Computed values

PBE gives SnSi5C6 (No. 8) a formation energy of -0.03 eV per atom.
In experiments on unstrained HfO2 (phase not stated), the smallest direct gap is 5.9 eV. HSE06@PBE gives HfO2 (P42/nmc) (+2% biaxial strain in the (110) plane) a calculated smallest direct gap of 6.462 eV.